Simulation summary

Task: estimate the r2SCAN result for an O atom (bonded to 2 Ga and 1 Zn; 3.21 Å from the defect) at an O vacancy (charge +2; the missing O was bonded to 2 In and 2 Zn; nearest metals Zn at 1.7 Å, In at 2.6 Å, Ga at 3.0 Å, Zn at 3.1 Å and Zn at 3.2 Å) in amorphous mixed oxide of indium, gallium and zinc in the atomic proportions 1:1:2 (remark: such values missed their lab check; a learned potential made the glass; includes a lasting rearrangement of the glass).
Answer: nuclear quadrupole coupling constant C_Q of ¹⁷O 4.77 MHz and quadrupolar asymmetry 0.46

Task: estimate the LAK on r2SCAN geometries result for an O atom (bonded to 1 In, 1 Ga and 1 Zn; 3.57 Å from the defect) at interstitial H (charge +1; as a hydroxyl; nearest metals Zn at 2.3 Å, In at 2.7 Å, In at 2.7 Å, In at 2.8 Å and Zn at 3.0 Å) in amorphous InGaZnO4 (cooled at 3 K/ps) (remark: such values missed their lab check; a learned potential made the glass).
Answer: nuclear quadrupole coupling constant C_Q of ¹⁷O 4.30 MHz

Task: estimate the LAK on r2SCAN geometries result for an O atom (bonded to 2 Ga and 1 Zn; 2.76 Å from the defect) at an O vacancy (charge +2; the missing O was bonded to 2 Ga and 2 Zn; nearest metals Ga at 1.8 Å, Zn at 2.3 Å, Zn at 2.6 Å, Ga at 2.6 Å and Zn at 3.0 Å) in gallium zinc oxide (amorphous, 2 Ga per 1 Zn) (remark: such values missed their lab check; a learned potential made the glass; includes a lasting rearrangement of the glass).
Answer: nuclear quadrupole coupling constant C_Q of ¹⁷O 6.05 MHz

Q: What does HSE06 on r2SCAN geometries give for an O atom (bonded to 3 In and 1 Zn; 2.67 Å from the defect) at an O vacancy holding one H (charge +1; as H on metal; the missing O was bonded to 3 In and 1 Ga; nearest metals In at 1.9 Å, In at 2.2 Å, In at 2.6 Å, Ga at 2.7 Å and In at 3.8 Å) in amorphous In-Ga-Zn oxide (In:Ga:Zn = 3:2:1) (remark: such values missed their lab check; a learned potential made the glass)?
A: The nuclear quadrupole coupling constant C_Q of ¹⁷O is 3.43 MHz.

Q: What does r2SCAN give for an O atom (bonded to 3 In at 2.08 to 2.12 Å) in indium zinc oxide (amorphous, 1 In per 1 Zn) (defect-free, quenched sample 1) (remark: such values missed their lab check; a learned potential made the glass)?
A: The nuclear quadrupole coupling constant C_Q of ¹⁷O is 4.29 MHz and the quadrupolar asymmetry is 0.84.

Q: What does r2SCAN with semicore states give for an O atom (bonded to 3 Ga at 1.85 to 1.92 Å) in amorphous mixed oxide of indium, gallium and zinc in the atomic proportions 1:4:1 (defect-free, quenched sample 2) (remark: such values missed their lab check; a learned potential made the glass)?
A: The nuclear quadrupole coupling constant C_Q of ¹⁷O is 3.99 MHz.

Q: What does HSE06 on r2SCAN geometries give for an O atom (bonded to 1 In and 3 Zn; to 1 In and 2 Zn without the defect; 3.29 Å from the defect) at interstitial H (charge -1; as H on metal; nearest metals In at 1.9 Å, In at 1.9 Å, In at 2.8 Å, Zn at 3.0 Å and Zn at 3.2 Å) in amorphous mixed oxide of indium, gallium and zinc in the atomic proportions 5:1:6 (remark: such values missed their lab check; a learned potential made the glass; usually not the lowest form at this charge)?
A: The nuclear quadrupole coupling constant C_Q of ¹⁷O is 4.64 MHz.

Task: estimate the r2SCAN with semicore states result for an O atom (bonded to 3 In and 1 Ga at 2.13 to 2.23 Å) in amorphous In-Ga oxide (In:Ga = 2:1) (defect-free, quenched sample 2) (remark: such values missed their lab check; a learned potential made the glass).
Answer: nuclear quadrupole coupling constant C_Q of ¹⁷O 2.71 MHz

Q: What does LAK on r2SCAN geometries give for an O atom (bonded to 3 In at 2.04 to 2.10 Å) in amorphous mixed oxide of indium, gallium and zinc in the atomic proportions 4:1:1 (defect-free, quenched sample 3) (remark: such values missed their lab check; a learned potential made the glass)?
A: The nuclear quadrupole coupling constant C_Q of ¹⁷O is 4.45 MHz.

Task: estimate the r2SCAN result for an O atom (bonded to 3 Ga; 3.27 Å from the defect) at interstitial H (charge +1; as a hydroxyl; nearest metals Ga at 2.4 Å, Ga at 2.6 Å, In at 2.7 Å, Ga at 2.9 Å and Ga at 3.6 Å) in indium gallium oxide (amorphous, 1 In per 5 Ga) (remark: such values missed their lab check; a learned potential made the glass).
Answer: nuclear quadrupole coupling constant C_Q of ¹⁷O 4.70 MHz and quadrupolar asymmetry 0.72

Q: What does r2SCAN give for an O atom (neighbours Ga at 1.91 Å (which has 4 O), Ga at 1.92 Å (5 O), In at 2.18 Å (6 O); 3.41 Å from the defect) at an O vacancy (charge +2; the missing O was bonded to 4 In; nearest metals In at 2.0 Å, In at 2.2 Å, In at 2.5 Å, Ga at 3.2 Å and In at 3.5 Å) in indium gallium oxide (amorphous, 1 In per 2 Ga) (remark: such values missed their lab check; a learned potential made the glass; includes a lasting rearrangement of the glass)?
A: The nuclear quadrupole coupling constant C_Q of ¹⁷O is 4.53 MHz and the quadrupolar asymmetry is 0.45.

Task: estimate the HSE06 on r2SCAN geometries result for an O atom (bonded to 2 In, 1 Ga and 1 Zn; 3.73 Å from the defect) at interstitial H (charge -1; as H on metal; nearest metals In at 1.8 Å, In at 2.0 Å, Ga at 2.1 Å, In at 2.6 Å and In at 3.5 Å) in amorphous mixed oxide of indium, gallium and zinc in the atomic proportions 4:2:3 (remark: such values missed their lab check; a learned potential made the glass; usually not the lowest form at this charge).
Answer: nuclear quadrupole coupling constant C_Q of ¹⁷O 2.75 MHz

Task: estimate the LAK on r2SCAN geometries result for an O atom (of a hydroxyl; neighbours Ga at 2.05 Å (which has 5 O), In at 2.15 Å (3 O); H at 0.969 Å; 0.97 Å from the defect) at interstitial H (charge -1; as a hydroxyl; nearest metals Ga at 2.4 Å, In at 2.5 Å, Ga at 3.0 Å, In at 3.3 Å and Ga at 3.3 Å) in amorphous mixed oxide of indium, gallium and zinc in the atomic proportions 1:2:1 (remark: such values missed their lab check; a learned potential made the glass; metals trap two of the electrons, and in HSE06 such forms are almost never as stable as charge +1; includes a lasting rearrangement of the glass).
Answer: nuclear quadrupole coupling constant C_Q of ¹⁷O -6.74 MHz and quadrupolar asymmetry 0.60

Q: What does HSE06 on r2SCAN geometries give for an O atom (bonded to 2 In and 2 Zn at 1.92 to 2.34 Å) in amorphous mixed oxide of indium, gallium and zinc in the atomic proportions 5:1:3 (defect-free, quenched sample 1) (remark: such values missed their lab check; a learned potential made the glass)?
A: The nuclear quadrupole coupling constant C_Q of ¹⁷O is -3.47 MHz.

Task: estimate the r2SCAN with semicore states result for an O atom (bonded to 1 In, 1 Ga and 1 Zn at 1.85 to 2.01 Å) in amorphous mixed oxide of indium, gallium and zinc in the atomic proportions 2:2:1 (defect-free, quenched sample 7) (remark: such values missed their lab check; a learned potential made the glass).
Answer: nuclear quadrupole coupling constant C_Q of ¹⁷O 4.94 MHz

Q: What does LAK on r2SCAN geometries give for an O atom (bonded to 2 In and 2 Zn; to 3 In and 1 Zn without the defect; 2.64 Å from the defect) at an O vacancy holding one H (charge +1; as H on metal; the missing O was bonded to 3 In and 1 Zn; nearest metals Zn at 1.7 Å, In at 2.2 Å, In at 2.5 Å, In at 2.6 Å and In at 3.4 Å) in amorphous mixed oxide of indium, gallium and zinc in the atomic proportions 3:1:2 (remark: such values missed their lab check; a learned potential made the glass; includes a lasting rearrangement of the glass)?
A: The nuclear quadrupole coupling constant C_Q of ¹⁷O is 2.92 MHz.

Q: What does LAK on r2SCAN geometries give for an O atom (bonded to 1 In, 2 Ga and 1 Zn; to 1 In, 1 Ga and 1 Zn without the defect; 2.45 Å from the defect) at interstitial H (charge -1; as H on metal; nearest metals Zn at 1.8 Å, In at 1.9 Å, Ga at 2.7 Å, In at 3.2 Å and Ga at 3.2 Å) in amorphous mixed oxide of indium, gallium and zinc in the atomic proportions 1:3:2 (remark: such values missed their lab check; a learned potential made the glass; usually not the lowest form at this charge)?
A: The nuclear quadrupole coupling constant C_Q of ¹⁷O is -1.58 MHz.

Q: What does HSE06 on r2SCAN geometries give for an O atom (of a hydroxyl; neighbours Ga at 2.01 Å (which has 5 O), Ga at 2.07 Å (5 O); H at 0.974 Å; 0.97 Å from the defect) at interstitial H (charge +1; as a hydroxyl; nearest metals Ga at 2.5 Å, Ga at 2.6 Å, Ga at 2.6 Å, Ga at 3.2 Å and Ga at 3.3 Å) in amorphous Ga$_2$O$_3$ (a-Ga$_2$O$_3$) (remark: such values missed their lab check; a learned potential made the glass)?
A: The nuclear quadrupole coupling constant C_Q of ¹⁷O is -5.76 MHz and the quadrupolar asymmetry is 0.24.

Task: estimate the LAK on r2SCAN geometries result for an O atom (bonded to 4 In; 3.62 Å from the defect) at interstitial H (charge +1; as a hydroxyl; nearest metals In at 2.6 Å, In at 2.6 Å, In at 2.8 Å, In at 2.8 Å and In at 3.5 Å) in amorphous In2O3 (remark: such values missed their lab check; a learned potential made the glass).
Answer: nuclear quadrupole coupling constant C_Q of ¹⁷O 2.11 MHz

Q: What does LAK on r2SCAN geometries give for an O atom (bonded to 2 In and 1 Zn; 2.34 Å from the defect) at interstitial H (charge +1; as a hydroxyl; nearest metals Zn at 2.4 Å, Ga at 2.5 Å, In at 2.7 Å, Zn at 2.8 Å and Ga at 3.1 Å) in amorphous In-Ga-Zn oxide (In:Ga:Zn = 2:1:1) (remark: such values missed their lab check; a learned potential made the glass)?
A: The nuclear quadrupole coupling constant C_Q of ¹⁷O is 2.46 MHz.

Q: What does LAK on r2SCAN geometries give for an O atom (bonded to 2 Ga and 1 Zn; 3.14 Å from the defect) at interstitial H (charge +1; as a hydroxyl; nearest metals Ga at 2.4 Å, Ga at 2.7 Å, In at 2.7 Å, Zn at 2.8 Å and Ga at 2.9 Å) in amorphous mixed oxide of indium, gallium and zinc in the atomic proportions 2:3:1 (remark: such values missed their lab check; a learned potential made the glass)?
A: The nuclear quadrupole coupling constant C_Q of ¹⁷O is 5.29 MHz.

Task: estimate the LAK on r2SCAN geometries result for an O atom (bonded to 1 Ga and 2 Zn; 2.83 Å from the defect) at an O vacancy holding one H (charge +1; as H on metal; the missing O was bonded to 3 Ga; nearest metals Ga at 1.7 Å, Ga at 1.8 Å, Ga at 2.2 Å, Ga at 3.5 Å and Ga at 3.5 Å) in gallium zinc oxide (amorphous, 5 Ga per 1 Zn) (remark: such values missed their lab check; a learned potential made the glass).
Answer: nuclear quadrupole coupling constant C_Q of ¹⁷O 4.34 MHz

Task: estimate the r2SCAN result for an O atom (bonded to 4 In; 3.84 Å from the defect) at an O vacancy (charge 0; the missing O was bonded to 2 In and 2 Zn; nearest metals In at 1.7 Å, Zn at 2.2 Å, In at 2.4 Å, Zn at 2.6 Å and Zn at 3.3 Å) in amorphous In-Zn oxide (In:Zn = 2:1) (remark: such values missed their lab check; a learned potential made the glass).
Answer: nuclear quadrupole coupling constant C_Q of ¹⁷O -1.23 MHz and quadrupolar asymmetry 0.68